Simulation summary

When rhombohedral Na₂AgTlF₆ (R3, rhombohedral) (at p = 7.5 GPa) is calculated with GGA-PBEsol, the volume is 12.9 Å³ per atom.
When rhombohedral CdSiN₂ (R3̄m, rhombohedral) (fixed CdCN₂ cell) is calculated with GGA-PBEsol, the density of states within about 0.2 eV of the Fermi level is 0.172 states/eV per atom, the mean Fermi velocity is 3.113 10⁵ m/s, the elastic constant C11 is 190.1 GPa, the elastic constant C12 is 131.6 GPa, the elastic constant C13 is 206.6 GPa and the elastic constant C33 is 304.5 GPa.
When rhombohedral CsInBr₃ (R3̄, rhombohedral) is calculated with GGA-PBEsol, the volume is 36.6 Å³ per atom.
When tetragonal OCl₂ (I4₁/amd, tetragonal) (at p = 0.5 GPa) is calculated with r²SCAN+D3(BJ), the volume is 20.5 Å³ per atom.
We ran PBEsol+DMFT on tetragonal Nb₃Os (P4/mmm, tetragonal) and found that its theoretical band gap is 0.00 eV. Measurements on Nb3Os (phase not stated) find a band gap of 0 eV (a metal, no gap).
When monoclinic Na₂PdO₃ (C2/m, monoclinic) is calculated with GGA-PBEsol, the lattice constant a is 5.380 Å, the lattice constant b is 9.320 Å, the lattice constant c is 5.600 Å, the density is 5.013 g/cm³, the mean distance to the nearest neighbour is 2.113 Å and the β of the conventional cell is 109.0 °. Experimentally, Na2PdO3 (hexagonal, α-NaFeO2 type, R-3m) has a density of 4.92 g/cm³ (X-ray density, X-ray diffraction).
When tetragonal TiPt₆Sn (P4/mmm, tetragonal) is calculated with PET-OMat-S (machine-learned potential), the volume is 16.0 Å³ per atom.
When YNi2 (Fd-3m) is calculated with r²SCAN, the density is 7.588 g/cm³, the mean distance to the nearest neighbour is 2.663 Å, the lattice constant a is 7.121 Å and the mean distance from the Y site to its 16 nearest neighbours is 2.985 Å. When YNi2 (Fd-3m) is measured, a = 7.181 Å (Laves phase, X-ray powder diffraction).
When tetragonal Sr₂CuO₂Cl₂ (I4/mmm, tetragonal) (+3% strain along the [110] axis, no transverse cell relaxation) is calculated with r²SCAN, the mean distance to the nearest neighbour is 2.432 Å, the shortest distance from Cu to its first shell of neighbours is 2.011 Å and the longest distance from Cu to its first shell of neighbours is 2.011 Å.
We ran r²SCAN+rVV10 on rhombohedral BN (+4.5% shear, axes [11̄00] and [112̄0]) and found that its energy relative to the unstrained cell is 20.33 meV/atom and its shear stress is 16.44 GPa.
We ran PET-OMat-S (machine-learned potential) on tetragonal Mn₂Ir₄TlAl (P4/mmm, tetragonal) (remark: not the ground state) and found that its bulk modulus is 186 GPa.
We ran r²SCAN on tetragonal FrLiHgS₂ (I4̄m2, tetragonal) (fixed FrLiHgSe₂ cell) and found that its onset of strong absorption (10 per μm) is 2.359 eV, its reflectance at 589 nm is 20.14 %, its refractive index at 589 nm is 2.589, its extinction coefficient at 589 nm is 0.296, its refractive index at 193 nm is 2.088 and its extinction coefficient at 193 nm is 1.294.